When one Cl2 molecule in bond-switching model of amorphous SiO2 at normal density (at one cell's bottleneck, in a ring of 7 Si and 7 O atoms, centred 2.54 Å from the nearest atom of the undisturbed glass, closest contact Cl to O 2.61 Å) is calculated with transition-state theory on r²SCAN+rVV10 (remark: not checked against measurements; the glass is a bond-switching model; uncertain by an order of magnitude or more; a real film may be far more permeable), the decadic logarithm of the gas permeability coefficient in mol·m⁻¹·s⁻¹·Pa⁻¹ for that cell at infinite dilution and 200 °C is -30.5, the decadic logarithm of the gas permeability coefficient in mol·m⁻¹·s⁻¹·Pa⁻¹ for that cell at infinite dilution and 400 °C is -26.2 and the decadic logarithm of the gas permeability coefficient in mol·m⁻¹·s⁻¹·Pa⁻¹ for that cell at infinite dilution and 900 °C is -21.8.
We ran transition-state theory on r²SCAN+rVV10 on one CO2 molecule in a-As2Se3 (at one cell's bottleneck, centred 2.23 Å from the nearest atom of the undisturbed glass, closest contact C to As 2.92 Å) (remark: not checked against measurements; a learned potential made the glass; a lower path may be missing; uncertain by an order of magnitude or more; a real film may be far more permeable) and found that its decadic logarithm of the gas permeability coefficient in mol·m⁻¹·s⁻¹·Pa⁻¹ for that cell at infinite dilution and 25 °C is -32.0, its decadic logarithm of the gas permeability coefficient in mol·m⁻¹·s⁻¹·Pa⁻¹ for that cell at infinite dilution and 200 °C is -26.0 and its decadic logarithm of the gas permeability coefficient in mol·m⁻¹·s⁻¹·Pa⁻¹ for that cell at infinite dilution and 400 °C is -22.8.
We ran transition-state theory on r²SCAN+rVV10 on one H2 molecule in a-Zr2Al2O7 (at one cell's bottleneck, in a ring of 3 Al, 1 Zr and 4 O atoms, centred 1.64 Å from the nearest atom of the undisturbed glass, closest contact H to O 1.76 Å) (remark: not checked against measurements; a learned potential made the glass; for the intact gas, which may also react with the glass; a lower path may be missing; uncertain by an order of magnitude or more; a real film may be far more permeable) and found that its decadic logarithm of the gas permeability coefficient in mol·m⁻¹·s⁻¹·Pa⁻¹ for that cell at infinite dilution and 25 °C is -54.4, its decadic logarithm of the gas permeability coefficient in mol·m⁻¹·s⁻¹·Pa⁻¹ for that cell at infinite dilution and 200 °C is -39.4 and its decadic logarithm of the gas permeability coefficient in mol·m⁻¹·s⁻¹·Pa⁻¹ for that cell at infinite dilution and 400 °C is -31.8.
We ran transition-state theory on r²SCAN+rVV10 on one H2O molecule in a-La2Si2O7 (at one cell's bottleneck, in a ring of 2 La, 3 Si and 5 O atoms, centred 1.6 Å from the nearest atom of the undisturbed glass, closest contact H to O 1.39 Å) (remark: not checked against measurements; a learned potential made the glass; bonds of the glass change; for the intact gas, which may also react with the glass; a lower path may be missing; uncertain by an order of magnitude or more; a real film may be far more permeable) and found that its decadic logarithm of the gas permeability coefficient in mol·m⁻¹·s⁻¹·Pa⁻¹ for that cell at infinite dilution and 200 °C is -27.4, its decadic logarithm of the gas permeability coefficient in mol·m⁻¹·s⁻¹·Pa⁻¹ for that cell at infinite dilution and 400 °C is -24.2 and its decadic logarithm of the gas permeability coefficient in mol·m⁻¹·s⁻¹·Pa⁻¹ for that cell at infinite dilution and 900 °C is -20.8.
We ran transition-state theory on rev-vdW-DF2 on r²SCAN+rVV10 geometries on one NO molecule in a-TiSi2O6 (remark: not checked against measurements; a learned potential made the glass; the search can miss sites where the gas takes an electron or reacts; may hold only below about 10^5 Pa; uncertain by an order of magnitude or more; a real film may be far more permeable; in some cells the top is approximate, as no saddle converged) and found that its decadic logarithm of the gas permeability coefficient in mol/(m s Pa), low-concentration limit, 25 °C, median of 5 model cells is -30.7.
When one N2 molecule in a-MgAl2O4 is calculated with transition-state theory on rev-vdW-DF2 on r²SCAN+rVV10 geometries (remark: not checked against measurements; a learned potential made the glass; uncertain by an order of magnitude or more; a real film may be far more permeable; in some cells a lower path may be missing, or what the saddle joins is unconfirmed, or the top is approximate, as no saddle converged, or the gas is partly an ion, which semilocal DFT favours), the decadic logarithm of the gas permeability coefficient in mol/(m s Pa), low-concentration limit, 25 °C, median of 5 model cells is -82.8, the decadic logarithm of the gas permeability coefficient in mol/(m s Pa), low-concentration limit, 200 °C, median of 5 model cells is -57.8 and the decadic logarithm of the gas permeability coefficient in mol/(m s Pa), low-concentration limit, 400 °C, median of 5 model cells is -45.1.
When one NH3 molecule in non-crystalline SiO2 with 1 mol of OH per 6 mol of Si (simulation cell Si36O75H6) (at one cell's bottleneck, centred 2.04 Å from the nearest atom of the undisturbed glass, closest contact H to O 2.18 Å) is calculated with transition-state theory on r²SCAN+rVV10 (remark: not checked against measurements; the glass is a bond-switching model; may hold only below about 10^-1 Pa; one of the path's saddles is unconfirmed, so the barrier may be too low; a lower path may be missing; uncertain by an order of magnitude or more; a real film may be far more permeable), the decadic logarithm of the gas permeability coefficient in mol·m⁻¹·s⁻¹·Pa⁻¹ for that cell at infinite dilution and 25 °C is -13.8.
When one triplet O2 molecule in amorphous Sc2O3 (at one cell's bottleneck, centred 1.57 Å from the nearest atom of the undisturbed glass, closest contact O to Sc 2.22 Å) is calculated with transition-state theory on r²SCAN+rVV10 (remark: not checked against measurements; a learned potential made the glass; bonds of the glass change; the search can miss sites where the gas takes an electron or reacts; for the intact gas, which may also react with the glass; what the saddle joins is unconfirmed; the gas is partly an ion, which semilocal DFT favours; some of the gas's spin passes to the glass; a lower path may be missing; the top is approximate, as no saddle converged; uncertain by an order of magnitude or more; a real film may be far more permeable), the decadic logarithm of the gas permeability coefficient in mol·m⁻¹·s⁻¹·Pa⁻¹ for that cell at infinite dilution and 25 °C is -75.2, the decadic logarithm of the gas permeability coefficient in mol·m⁻¹·s⁻¹·Pa⁻¹ for that cell at infinite dilution and 200 °C is -53.3 and the decadic logarithm of the gas permeability coefficient in mol·m⁻¹·s⁻¹·Pa⁻¹ for that cell at infinite dilution and 400 °C is -42.2.
We ran transition-state theory on r²SCAN+rVV10 on one H2O molecule in a-GeS2 (at one cell's bottleneck, centred 1.6 Å from the nearest atom of the undisturbed glass, closest contact H to S 2.27 Å) (remark: not checked against measurements; a learned potential made the glass; a lower path may be missing; uncertain by an order of magnitude or more; a real film may be far more permeable) and found that its decadic logarithm of the gas permeability coefficient in mol·m⁻¹·s⁻¹·Pa⁻¹ for that cell at infinite dilution and 200 °C is -15.8 and its decadic logarithm of the gas permeability coefficient in mol·m⁻¹·s⁻¹·Pa⁻¹ for that cell at infinite dilution and 400 °C is -15.4.
When one H2O molecule in a-CaMgSi2O6 (at one cell's bottleneck, in a ring of 4 Ca, 1 Si and 5 O atoms, centred 1.83 Å from the nearest atom of the undisturbed glass, closest contact H to O 1.47 Å) is calculated with transition-state theory on r²SCAN+rVV10 (remark: not checked against measurements; a learned potential made the glass; bonds of the glass change; may hold only below about 10^-7 Pa; for the intact gas, which may also react with the glass; uncertain by an order of magnitude or more; a real film may be far more permeable), the decadic logarithm of the gas permeability coefficient in mol·m⁻¹·s⁻¹·Pa⁻¹ for that cell at infinite dilution and 25 °C is -22.1.
We ran transition-state theory on PBE0-D3(BJ) on r²SCAN+rVV10 geometries on one N2 molecule in a-InGaZnO4 (remark: not checked against measurements; a learned potential made the glass; uncertain by an order of magnitude or more; a real film may be far more permeable; in some cells the gas reacts beyond the saddle, or the gas is partly an ion, which semilocal DFT favours, or a lower path may be missing, or what the saddle joins is unconfirmed, or the barrier is only a lower bound for its path, or one of the path's saddles is unconfirmed, so the barrier may be too low) and found that its decadic logarithm of the gas permeability coefficient in mol/(m s Pa), low-concentration limit, 25 °C, median of 5 model cells is -86.5, its decadic logarithm of the gas permeability coefficient in mol/(m s Pa), low-concentration limit, 200 °C, median of 5 model cells is -60.4 and its decadic logarithm of the gas permeability coefficient in mol/(m s Pa), low-concentration limit, 400 °C, median of 5 model cells is -47.2.
When one triplet O2 molecule in amorphous SiOₓ with x = 1.75 (modelled as Si40O70) (at one cell's bottleneck, in a ring of 7 Si and 6 O atoms, centred 2.34 Å from the nearest atom of the undisturbed glass, closest contact O to O 2.63 Å) is calculated with transition-state theory on r²SCAN+rVV10 (remark: not checked against measurements; the glass is a bond-switching model; the search can miss sites where the gas takes an electron or reacts; may hold only below about 10^5 Pa; uncertain by an order of magnitude or more; a real film may be far more permeable), the decadic logarithm of the gas permeability coefficient in mol·m⁻¹·s⁻¹·Pa⁻¹ for that cell at infinite dilution and 25 °C is -19.4.
When one Ne atom in a-Al2SiO5 is calculated with transition-state theory on rev-vdW-DF2 on r²SCAN+rVV10 geometries (remark: not checked against measurements; a learned potential made the glass; uncertain by an order of magnitude or more; a real film may be far more permeable), the decadic logarithm of the gas permeability coefficient in mol/(m s Pa), low-concentration limit, 25 °C, median of 5 model cells is -45.2, the decadic logarithm of the gas permeability coefficient in mol/(m s Pa), low-concentration limit, 200 °C, median of 5 model cells is -33.7, the decadic logarithm of the gas permeability coefficient in mol/(m s Pa), low-concentration limit, 400 °C, median of 5 model cells is -27.9 and the decadic logarithm of the gas permeability coefficient in mol/(m s Pa), low-concentration limit, 900 °C, median of 5 model cells is -21.9.
When one He atom in a-GeSe2 is calculated with transition-state theory on rev-vdW-DF2 on r²SCAN+rVV10 geometries (remark: not checked against measurements; a learned potential made the glass; uncertain by an order of magnitude or more; a real film may be far more permeable), the decadic logarithm of the gas permeability coefficient in mol/(m s Pa), low-concentration limit, 25 °C, median of 5 model cells is -18.7, the decadic logarithm of the gas permeability coefficient in mol/(m s Pa), low-concentration limit, 200 °C, median of 5 model cells is -16.7 and the decadic logarithm of the gas permeability coefficient in mol/(m s Pa), low-concentration limit, 400 °C, median of 5 model cells is -15.6.
We ran transition-state theory on PBE0-D3(BJ) on r²SCAN+rVV10 geometries on one N2 molecule in a-Al3O3N (remark: not checked against measurements; a learned potential made the glass; for the intact gas, which may also react with the glass; uncertain by an order of magnitude or more; a real film may be far more permeable; in some cells the gas is partly an ion, which semilocal DFT favours, or one of the path's saddles is unconfirmed, so the barrier may be too low, or a lower path may be missing) and found that its decadic logarithm of the gas permeability coefficient in mol/(m s Pa), low-concentration limit, 25 °C, median of 5 model cells is -101.7, its decadic logarithm of the gas permeability coefficient in mol/(m s Pa), low-concentration limit, 200 °C, median of 5 model cells is -69.9 and its decadic logarithm of the gas permeability coefficient in mol/(m s Pa), low-concentration limit, 400 °C, median of 5 model cells is -53.8.
When one H2 molecule in hydrogenated amorphous silicon, with 10% H (modelled as H12Si108) (at one cell's bottleneck, in a ring of 13 Si atoms, centred 1.4 Å from the nearest atom of the undisturbed glass, closest contact H to H 1.62 Å) is calculated with transition-state theory on r²SCAN+rVV10 (remark: not checked against measurements; a learned potential made the glass; for the intact gas, which may also react with the glass; uncertain by an order of magnitude or more; a real film may be far more permeable), the decadic logarithm of the gas permeability coefficient in mol·m⁻¹·s⁻¹·Pa⁻¹ for that cell at infinite dilution and 25 °C is -28.5, the decadic logarithm of the gas permeability coefficient in mol·m⁻¹·s⁻¹·Pa⁻¹ for that cell at infinite dilution and 200 °C is -22.6 and the decadic logarithm of the gas permeability coefficient in mol·m⁻¹·s⁻¹·Pa⁻¹ for that cell at infinite dilution and 400 °C is -19.6.